Calculations on potassium sodium chloride (KNaCl₂) [R3̄m] with r2SCAN+rVV10 shifted to the HSE06 gap yield a n∞ of 1.57, a high-frequency dielectric constant of 2.47, an index of refraction at 589 nm of 1.59, a birefringence Δn at long wavelengths of 0.003, a Δn at 589 nm of 0.003 and an Abbe coefficient of 50. With r2SCAN+rVV10, we obtain for gold indium zirconium telluride (AuInZrTe₃) [Cmcm] a resistivity–mean free path product along the worst axis of 713 ×10⁻¹⁶ Ω m². With r2SCAN shifted to the HSE06 gap, we obtain for niocalite NbCa₇Si₄O₁₇F a photon energy at which the direct absorption coefficient reaches 1 μm⁻¹ of 5.79 eV, a calculated absorption onset energy minus bandgap of 0.20 eV, a photon energy at which the direct absorption coefficient reaches 10 μm⁻¹ of 6.37 eV, an absorption coefficient at 589 nm from direct transitions of 0.00 per μm and an ideal solar cell efficiency for a 0.5 μm thick absorber with direct absorption only of 0.0 %. Calculations on LaRh intermetallic [Cmcm] with r²SCAN yield a ΔEf of -0.8 eV per atom. Experimentally, it has a formation enthalpy of -113 kJ/mol (298 K, high temperature calorimetry). With r²SCAN, we obtain for lutetium niobate [C2/m] a DOS effective mass md* of the conduction band of 1.4 m0, an electron effective density of states (Nc) at 300 K of 4.2e+19 per cm³, an energy of the next conduction band above the lowest one of 0.44 eV, a mh* of 6.5 m0, a hole density-of-states effective mass of 15 m0 and a VB effective density of states at 300 K of 1.5e+21 per cm³. With r²SCAN, we obtain for Nb3O8 [Pmma] a mean Bader basin volume V_Bader of Nb of 9.1 Å³ and a mean Bader basin volume V_Bader of O of 14.9 Å³. Calculations on Nb₁₄PtGa intermetallic [Cmmm] with r²SCAN yield a 11 component of the elastic stiffness tensor in Voigt notation of 244 GPa, a 12 component of the elastic stiffness tensor in Voigt notation of 156 GPa, a 13 component of the elastic stiffness tensor in Voigt notation of 141 GPa, a 22 component of the elastic stiffness tensor in Voigt notation of 245 GPa, a 23 component of the elastic stiffness tensor in Voigt notation of 151 GPa and a 33 component of the elastic stiffness tensor in Voigt notation of 258 GPa. Calculations on lanthanum titanium oxide (La₂Ti₃O₉) [P2₁] with r²SCAN yield a volume per atom of 14 A^3/atom. With r²SCAN, we obtain for Y₂Zr intermetallic [I4/mmm] an imaginary part of the interband dielectric function at 0.5 eV of 76, an imaginary part of the interband dielectric function at 0.75 eV of 66, an imaginary part of the interband dielectric function at 1 eV of 39, an imaginary part of the interband dielectric function at 1.25 eV of 29, an imaginary part of the interband dielectric function at 1.5 eV of 23 and an imaginary part of the interband dielectric function at 2 eV of 17. Calculations on AlCa₂O₃Br [P4/nmm] with r2SCAN+rVV10 yield an in-plane (ab) hole effective mass of 0.88 m0. Calculations on BiPS4 [P21/c] with r2SCAN+rVV10 yield a 44 component of the elastic stiffness tensor in Voigt notation of 12.2 GPa, a 55 component of the elastic stiffness tensor in Voigt notation of 16.6 GPa, a 66 component of the elastic stiffness tensor in Voigt notation of 7.3 GPa, a 15 component of the elastic stiffness tensor in Voigt notation of -7.0 GPa, a 25 component of the elastic stiffness tensor in Voigt notation of -4.9 GPa and a 35 component of the elastic stiffness tensor in Voigt notation of -14.9 GPa. With r2SCAN+rVV10, we obtain for barium thallium antimonide (BaTl₂Sb) [P4mm] a 450 nm reflectance of 58 %, a 550 nm reflectance of 49 %, a 633 nm reflectance of 49 % and a 650 nm reflectance of 48 %. Calculations on Sr2Pb2YCu3O8 [Pmna] with r2SCAN+U yield a principal component of the electric field gradient at the yttrium site of -2.46 ×10²¹ V/m² and an Y quadrupolar asymmetry parameter ηQ of 0.30. With r²SCAN, we obtain for SrMg2Pd2 [I4/mmm] an imaginary part of the interband dielectric function at 3 eV of 6.8 and an imaginary part of the interband dielectric function at 5 eV of 2.5. Calculations on Ti₂VIr₅ intermetallic [Pbam] with r²SCAN yield a net magnetic moment μ of 0.0 μB/atom. With r²SCAN, we obtain for Cu₂Au₆In intermetallic [C2/m] an In 5p orbital occupancy per atom of 2.5 and a mean energy of the filled indium 5p states measured from the Fermi level of -4.22 eV. Calculations on SrCa₂MgAg₄ intermetallic [R3̄m] with r²SCAN yield an electronic density of states at the Fermi level N(EF) of 0.56 per eV per atom. With r2SCAN+rVV10, we obtain for potassium calcium bismuth bromide (KCaBiBr₆) [P3̄1c] a volume per atom of 36 A^3/atom. Calculations on hafnium titanium zinc carbide (HfTiZnC) [R3m] with r²SCAN yield a magnitude of CQ(Ti) of 16.9 MHz, a highest pure quadrupole resonance frequency of titanium of 3.61 MHz, a principal component of the electric field gradient at the zinc site of -8.72 ×10²¹ V/m², a Zn quadrupolar asymmetry parameter ηQ of 0.00, a magnitude of CQ(Zn) of 25.7 MHz and a highest pure quadrupole resonance frequency of zinc of 7.72 MHz. With r2SCAN+rVV10, we obtain for rubidium manganese thorium selenide (RbMnThSe₃) [Cmcm] a magnetisation μ0M of 0.27 T and a spin polarization at the Fermi level of -100 %. With r²SCAN, we obtain for Y₄Ir₂Cu intermetallic [R3̄m] a volume per atom of 23 A^3/atom. With r2SCAN+U shifted to the HSE06 gap, we obtain for Tl2MnVF6 [Fm-3m] a n∞ of 1.80, a high-frequency dielectric constant of 3.24, an index of refraction at 589 nm of 1.84, a photon energy at which the direct absorption coefficient reaches 1 μm⁻¹ of 3.52 eV, a calculated absorption onset energy minus bandgap of 1.29 eV and a photon energy at which the direct absorption coefficient reaches 10 μm⁻¹ of 5.64 eV. Calculations on Ti₂Pd₂GaBi intermetallic [I4̄2d] with r²SCAN yield a DOS effective mass md* of the conduction band of 1.1 m0, an electron effective density of states (Nc) at 300 K of 2.9e+19 per cm³, an energy of the next conduction band above the lowest one of 0.00 eV, a mh* of 1.4 m0, a hole density-of-states effective mass of 4.0 m0 and a VB effective density of states at 300 K of 2e+20 per cm³. With r²SCAN, we obtain for barium platinum gallium silicide (Ba₂Pt₆GaSi) [R3̄m] a resistivity–mean free path product along the worst axis of 61.6 ×10⁻¹⁶ Ω m². Calculations on cesium potassium scandium fluoride (Cs₂KSc₃F₁₂) [R3̄m] with HSE06 yield a calculated band gap of 8.8 eV. Calculations on GdKSiS₄ [P2₁] with r2SCAN+rVV10 shifted to the HSE06 gap yield a refractive index at 589 nm nearly normal to the ab plane of 2.18, a refractive index nb at 589 nm of 2.22 and a n (λ = 589 nm, E at 4° to a) of 2.27. With r²SCAN, we obtain for Ca₄AuIn₃ intermetallic [P4/mmm] an absorption cross section per unit volume of a small sphere in water from 400 to 700 nm of 30 μm²/μm³ and an absorption cross section per unit volume of a small sphere in water from 700 to 1350 nm of 5.3 μm²/μm³. Calculations on La2NiGaSe5 [Cmc21] with r²SCAN yield a bulk modulus B of 52 GPa. Calculations on β-gallium oxyhydroxide with r²SCAN yield an average partial charge on gallium by Bader partitioning of 2.01 e, an average partial charge on oxygen by Bader partitioning of -1.32 e and an average partial charge on hydrogen by Bader partitioning of 0.63 e. With r2SCAN+rVV10, we obtain for yttrium aluminum carbide (YAlC) [Cmcm] a G-modulus of 76.8 GPa, a modulus of elasticity of 187 GPa, a Poisson's ratio ν of 0.21, a mass per unit volume of 4.35 g/cc, an inverse volume compressibility of 105 GPa and a universal elastic anisotropy (AU) of 1.5. Calculations on CaYbZn₄ intermetallic [Imm2] with r²SCAN yield a CIELAB lightness L* of 86, an a* of -2, a b* coordinate in CIELAB colour space of 4 and a C* (CIELAB color) of 5. With r²SCAN, we obtain for yttrium iridium copper phosphide (Y₂Ir₃CuP₄) [P4̄m2] an unscreened Drude plasma energy of 4.15 eV, a minimum Drude plasma frequency over polarization directions of 2.64 eV, a lowest bulk plasmon energy of 20.21 eV, a solar absorptance of an opaque sample of 48 %, a fraction of daylight transmitted by a 10-nm-thick film of 41 % and a width of the photon-energy range with hyperbolic dispersion of 0.00 eV.